Simulation summary

[PBEsol] monoclinic ordered Sc0.6In0.4N (space group C2/m, #12): calculated E_gap = 1.54 eV